DFT results

rev-vdW-DF2 gives the reaction Ru(acac)2(CO)2* → Ru(acac)2(CO)* + CO* on Ru(0001) precovered with 7.5 H per nm² (1.59 nm² cell, acac: acetylacetonate) (remark: this method missed its lab check on clean surfaces' barriers; any barrier to entering the layer is left out) an apparent activation energy relative to the gas-phase reactant of -2.39 eV.
optB88-vdW//rev-vdW-DF2 gives the reaction HCOOH* → CHOH* + O* on Mo(110) precovered with 8.9 Cl per nm² (1.12 nm² cell) (remark: the same calculation in rev-vdW-DF2 missed its lab check on clean surfaces' barriers; the layer rearranges into a higher form than its reference, and a lower one may exist; any barrier to entering the layer is left out) an apparent activation energy relative to the gas-phase reactant of 0.29 eV.